When Pb2Cd4HfO8 (#139) is calculated with HSE06 with spin-orbit coupling, the HSE06 band gap including spin–orbit coupling is 0.00 eV and the E_inv (HSE06, negative for inverted bands) is -0.38 eV.
When AlV2O4 (#74) is calculated with r2SCAN+U, the formation energy per atom is -2.60 eV atom⁻¹.
We ran diffusion Monte Carlo on cohesion (with LDA's fixed nodes, against r2SCAN) on zinc-blende BP and found that its change in cohesive energy on going from DFT to diffusion QMC is -0.06 eV atom⁻¹.
When Ca5LaCo6N6 (#21) is calculated with r2SCAN, the modulus of rigidity is 53 GPa and the Young's modulus is 136 GPa.
When Lu3InC (#221) is calculated with r2SCAN, Reuss's bound at 300 K, the BR (300 K, r2SCAN) is 90.9 GPa.
When the (1 1 1) Ti4MnCo3 surface (#229) is calculated with r2SCAN, the surface energy γ is 2.59 J m⁻².
When AcAs (Fm-3m) is calculated with HSE06, the theoretical band gap Eg is 0.42 eV.
When Mg4B6O13 (#217) is calculated with r2SCAN, the theoretical band gap Eg is 5.56 eV.
When Bi2CoGaO6 (#14) (NSP calculation) is calculated with r2SCAN+U+rVV10, the average volume per atom is 11.2 A^3/atom.
When K3OsNb2O6(BO3)2 (#46) is calculated with r2SCAN, the average volume per atom is 12.9 A^3/atom.
When Li2Y2Ge2Mo9O24 (#160) is calculated with r2SCAN+rVV10, the modulus of rigidity is 47 GPa.
We ran r2SCAN+rVV10 on Zr2AlSb2 (P1) and found that its D_calc is 6.95 g cm⁻³, its ΔE vs. competing phases is 42 meV per atom, its crystal binding energy relative to isolated atoms is 4.94 eV atom⁻¹ and its density of states at the Fermi level is 0.42 per eV per atom.
We ran r2SCAN+U on CrMoO5 (#2) and found that its maximum atomic magnetic moment μ_max is 2.06 μB, its saturation magnetization is 0.00 T and its E(lowest non-FM order) − E(FM) is -4 meV per magnetic atom.
We ran r2SCAN on Cs3Fe2Br9 (#167) and found that its formation energy per atom is -1.35 eV atom⁻¹.
We ran r2SCAN+U on NiMnHTeO6 (#4) and found that its theoretical smallest valence-to-conduction band separation at the same k-point is 1.32 eV.
When Mg2MnSnO6 (#2) is calculated with r2SCAN+U+rVV10, the D_calc is 5.07 g cm⁻³ and the ΔE vs. competing phases is 32 meV per atom.
When CuInAlTe4 (#20) is calculated with r2SCAN+rVV10, the formation energy per atom is -0.36 eV atom⁻¹.
We ran r2SCAN on Cr2InSi (P-1) and found that its net spin moment is 0.00 μB per atom.
We ran r2SCAN on the (301) surface of Ag2TaSbO6 (Imma) (remark: may be polar) and found that its surface energy γ is 1.07 J m⁻².
We ran r2SCAN+DMFT at 600 K with no U on the anions, paramagnetic on V2SiO4 (#227) (double counting: following, bands: r2scan, kelvin: 600) and found that its maximum persistent local magnetic moment along one axis in the paramagnetic state (DMFT) is 2.81 μB.
We ran r2SCAN on WMoTe4 (P-6m2) and found that its net spin moment is 0.00 μB per atom.
We ran r2SCAN on La2Ti2O7 (#36) and found that its D_calc is 5.78 g cm⁻³, its ΔE vs. competing phases is 7 meV per atom and its crystal binding energy relative to isolated atoms is 7.01 eV atom⁻¹. Experimentally, La2Ti2O7 (P21) has a density of 5.6 g/cm³.
When FeIrPt2 (#139) is calculated with r2SCAN, the D_calc is 18.32 g cm⁻³, the ΔE vs. competing phases is 114 meV per atom, the crystal binding energy relative to isolated atoms is 5.91 eV atom⁻¹ and the density of states at the Fermi level is 0.76 per eV per atom.
We ran r2SCAN on Zr3O2 (#38) (NSP calculation) and found that its D_calc is 6.71 g cm⁻³, its crystal binding energy relative to isolated atoms is 6.87 eV atom⁻¹ and its density of states at the Fermi level is 0.171 per eV per atom.
We ran r2SCAN on LaTiTaN4 (#61) and found that its average volume per atom is 12.5 A^3/atom.
We ran r2SCAN on RuOs2O6 (#58) and found that its formation energy per atom is -1.12 eV atom⁻¹.
When Mn3ZrS5 (P2/c) is calculated with r2SCAN+rVV10, the maximum atomic magnetic moment μ_max is 4.29 μB, the saturation magnetization is 0.00 T and the E(lowest non-FM order) − E(FM) is -107 meV per magnetic atom.
When C26H26O2N10S14 (#2) is calculated with G0W0 with the Bethe-Salpeter equation (from r2SCAN), the lowest zero-momentum exciton energy EX (G0W0/BSE) is 2.44 eV, the theoretical exciton binding energy included in the optical gap is 0.31 eV and the lowest singlet exciton binding energy based on G0W0 quasiparticle energies is 0.31 eV.
When CsRb5Te3 (Pnma) is calculated with HSEsol, the theoretical band gap Eg is 2.39 eV.
When Li3Ni2As2Cl (#139) is calculated with r2SCAN, the modulus of rigidity is 23 GPa and the Young's modulus is 59 GPa.
We ran r2SCAN on Mn3PdSi (#19) (element: N) and found that its average binding energy of interstitial N is 1.45 eV, its volume expansion upon N insertion is 3.2 %, its energy above the convex hull of competing phases when fully loaded with nitrogen is 117 meV per atom and its magnitude of the volume change per added N atom is 2.3 Å^3.
We ran r2SCAN on FeCo10B3 (#225) and found that its D_calc is 8.13 g cm⁻³, its ΔE vs. competing phases is 71 meV per atom, its crystal binding energy relative to isolated atoms is 5.12 eV atom⁻¹ and its density of states at the Fermi level is 0.95 per eV per atom.